Computed values

Q: What does DFT-r2SCAN give for Ag2TiSnS4 [Pmn2_1]?
A: The C11 is 95.6 GPa, the C12 is 36.1 GPa, the C13 is 39.7 GPa, the C22 is 45.4 GPa, the C23 is 23.7 GPa and the C33 is 54.8 GPa.